DFT results

With PBEsol+DMFT, we obtain for MnGaSn (I4mm) ((001) in-plane biaxial strain of +1%) a long-time d-shell moment in the paramagnet (maximum over sites) of 3.153 Bohr magnetons and a maximum equal-time d-shell moment of 3.385 Bohr magnetons.

With PBEsol+DMFT, we obtain for hexagonal Fe3Sn ([11-20], [0001] shear strain component = +1.8%) a long-time d-shell moment in the paramagnet (maximum over sites) of 1.904 Bohr magnetons and a maximum equal-time d-shell moment of 2.389 Bohr magnetons.

With PBEsol+DMFT, we obtain for NiAgAl2 (Fm-3m) a long-time d-shell moment in the paramagnet (maximum over sites) of 0.024 Bohr magnetons, a maximum equal-time d-shell moment of 0.921 Bohr magnetons and a quasiparticle mass enhancement factor m*/mb of 1.076.

Calculations on MoRuIrO6 (P3m1) with PBEsol+DMFT yield a long-time d-shell moment in the paramagnet (maximum over sites) of 1.820 Bohr magnetons and a maximum equal-time d-shell moment of 2.164 Bohr magnetons.

With PBEsol+DMFT, we obtain for Ti4C3O (Cmmm) a long-time d-shell moment in the paramagnet (maximum over sites) of 0.069 Bohr magnetons, a maximum equal-time d-shell moment of 1.500 Bohr magnetons and a quasiparticle mass enhancement factor m*/mb of 1.120.

Calculations on CrB-type niobium monoboride (Cmcm) with PBEsol+DMFT yield a long-time d-shell moment in the paramagnet (maximum over sites) of 0.031 Bohr magnetons, a maximum equal-time d-shell moment of 1.682 Bohr magnetons and a quasiparticle mass enhancement factor m*/mb of 1.070.

Calculations on Hf2CrMn3 (R-3m) (+0.75% axial strain in the [1-100] direction) with PBEsol+DMFT yield a long-time d-shell moment in the paramagnet (maximum over sites) of 1.221 Bohr magnetons, a maximum equal-time d-shell moment of 2.421 Bohr magnetons and a quasiparticle mass enhancement factor m*/mb of 2.286.

With PBEsol+DMFT, we obtain for Cr6PdPtN2 (Fm-3m) a long-time d-shell moment in the paramagnet (maximum over sites) of 1.031 Bohr magnetons, a maximum equal-time d-shell moment of 2.307 Bohr magnetons and a quasiparticle mass enhancement factor m*/mb of 2.109.

With PBEsol+DMFT, we obtain for wolframite-type nickel molybdate ((001) in-plane biaxial strain of -2%) (remark: not the ground state) a long-time d-shell moment in the paramagnet (maximum over sites) of 1.820 Bohr magnetons and a maximum equal-time d-shell moment of 1.875 Bohr magnetons.

With PBEsol+DMFT, we obtain for Al3W2V (P4/mmm) a long-time d-shell moment in the paramagnet (maximum over sites) of 0.696 Bohr magnetons, a maximum equal-time d-shell moment of 2.026 Bohr magnetons and a quasiparticle mass enhancement factor m*/mb of 1.281.

Calculations on YNbN2 (P6_3/mmc) ((0001) in-plane biaxial strain of +1.5%) with PBEsol+DMFT yield a long-time d-shell moment in the paramagnet (maximum over sites) of 0.000 Bohr magnetons and a maximum equal-time d-shell moment of 1.583 Bohr magnetons.

Calculations on Fe7Mn (Im-3m) with PBEsol+DMFT yield a long-time d-shell moment in the paramagnet (maximum over sites) of 2.973 Bohr magnetons and a maximum equal-time d-shell moment of 3.309 Bohr magnetons.

Calculations on B2 RhIn with PBEsol+DMFT yield a long-time d-shell moment in the paramagnet (maximum over sites) of 0.087 Bohr magnetons, a maximum equal-time d-shell moment of 1.142 Bohr magnetons and a quasiparticle mass enhancement factor m*/mb of 1.141.

Calculations on ordered TaW0.5Mo0.5 (P4/mmm) with PBEsol+DMFT yield a long-time d-shell moment in the paramagnet (maximum over sites) of 0.088 Bohr magnetons, a maximum equal-time d-shell moment of 1.726 Bohr magnetons and a quasiparticle mass enhancement factor m*/mb of 1.032.

With PBEsol+DMFT, we obtain for Mg3Sc2Ru (P4/mmm) a long-time d-shell moment in the paramagnet (maximum over sites) of 0.000 Bohr magnetons, a maximum equal-time d-shell moment of 1.438 Bohr magnetons and a quasiparticle mass enhancement factor m*/mb of 1.021.

Calculations on NbTe2H (R3m) with PBEsol+DMFT yield a long-time d-shell moment in the paramagnet (maximum over sites) of 0.019 Bohr magnetons and a maximum equal-time d-shell moment of 1.701 Bohr magnetons.

With PBEsol+DMFT, we obtain for Ca2CoPt3 (C2/m) a long-time d-shell moment in the paramagnet (maximum over sites) of 0.786 Bohr magnetons, a maximum equal-time d-shell moment of 1.571 Bohr magnetons and a quasiparticle mass enhancement factor m*/mb of 1.714.

Calculations on AgRhF4 (Cmmm) with PBEsol+DMFT yield a long-time d-shell moment in the paramagnet (maximum over sites) of 0.014 Bohr magnetons and a maximum equal-time d-shell moment of 0.803 Bohr magnetons.

Calculations on AuCd-type MoIr (-2% axial strain in the [001] direction) with PBEsol+DMFT yield a long-time d-shell moment in the paramagnet (maximum over sites) of 0.114 Bohr magnetons, a maximum equal-time d-shell moment of 1.760 Bohr magnetons and a quasiparticle mass enhancement factor m*/mb of 1.074.

Calculations on TiTa (P2_1/m) with PBEsol+DMFT yield a long-time d-shell moment in the paramagnet (maximum over sites) of 0.218 Bohr magnetons, a maximum equal-time d-shell moment of 1.639 Bohr magnetons and a quasiparticle mass enhancement factor m*/mb of 1.140.

With PBEsol+DMFT, we obtain for MnHfN2 (P3m1) (cell parameters taken from ZnHfN2) a long-time d-shell moment in the paramagnet (maximum over sites) of 4.593 Bohr magnetons and a maximum equal-time d-shell moment of 4.639 Bohr magnetons.

With PBEsol+DMFT, we obtain for NbPt (P4/mmm) a long-time d-shell moment in the paramagnet (maximum over sites) of 0.047 Bohr magnetons, a maximum equal-time d-shell moment of 1.721 Bohr magnetons and a quasiparticle mass enhancement factor m*/mb of 1.072.

With PBEsol+DMFT, we obtain for CoAgTe4 (P2/m) (at 0.5 GPa) a long-time d-shell moment in the paramagnet (maximum over sites) of 0.116 Bohr magnetons, a maximum equal-time d-shell moment of 1.351 Bohr magnetons and a quasiparticle mass enhancement factor m*/mb of 1.114.

Calculations on TiW2 (Cmme) with PBEsol+DMFT yield a long-time d-shell moment in the paramagnet (maximum over sites) of 0.266 Bohr magnetons, a maximum equal-time d-shell moment of 1.658 Bohr magnetons and a quasiparticle mass enhancement factor m*/mb of 1.161.

With PBEsol+DMFT, we obtain for PtNi7 (Fm-3m) a long-time d-shell moment in the paramagnet (maximum over sites) of 0.477 Bohr magnetons, a maximum equal-time d-shell moment of 1.047 Bohr magnetons and a quasiparticle mass enhancement factor m*/mb of 2.311.

With PBEsol+DMFT, we obtain for 1T-TiSe2 (P-3m1) (-1.2% uniaxial strain along [1-100]) a long-time d-shell moment in the paramagnet (maximum over sites) of 0.012 Bohr magnetons, a maximum equal-time d-shell moment of 1.474 Bohr magnetons and a quasiparticle mass enhancement factor m*/mb of 1.098.

Calculations on Hf3VN4 (Pmmm) (cell parameters taken from Hf3TiN4) with PBEsol+DMFT yield a long-time d-shell moment in the paramagnet (maximum over sites) of 2.076 Bohr magnetons and a maximum equal-time d-shell moment of 2.484 Bohr magnetons.

Calculations on Ba2MnO3 (Immm) (cell parameters taken from Sr2MnO3) with PBEsol+DMFT yield a long-time d-shell moment in the paramagnet (maximum over sites) of 3.976 Bohr magnetons and a maximum equal-time d-shell moment of 4.095 Bohr magnetons.

Calculations on VRu2 (Immm) ((100) in-plane biaxial strain of -1.6%) with PBEsol+DMFT yield a long-time d-shell moment in the paramagnet (maximum over sites) of 0.318 Bohr magnetons, a maximum equal-time d-shell moment of 1.855 Bohr magnetons and a quasiparticle mass enhancement factor m*/mb of 1.263.

Calculations on TiCo4Ag3 (I4/mmm) with PBEsol+DMFT yield a long-time d-shell moment in the paramagnet (maximum over sites) of 1.000 Bohr magnetons, a maximum equal-time d-shell moment of 1.637 Bohr magnetons and a quasiparticle mass enhancement factor m*/mb of 3.230.

Calculations on MnCuZn6 (P4/mmm) ((001) in-plane biaxial strain of +2%) with PBEsol+DMFT yield a long-time d-shell moment in the paramagnet (maximum over sites) of 2.756 Bohr magnetons and a maximum equal-time d-shell moment of 3.023 Bohr magnetons.

Calculations on D022 niobium trialuminide with PBEsol+DMFT yield a long-time d-shell moment in the paramagnet (maximum over sites) of 0.080 Bohr magnetons, a maximum equal-time d-shell moment of 1.699 Bohr magnetons and a quasiparticle mass enhancement factor m*/mb of 1.086.